Computed values

amorphous InGaZnO4 (cooled at 270 K/ps), O atom (bonded to 1 In and 2 Ga at 1.87 to 2.13 Å), defect-free, quenched sample 1
functional: r²SCAN with semicore states
remark: such values missed their lab check; a learned potential made the glass
quadrupole coupling C_Q of ¹⁷O: 6.03 MHz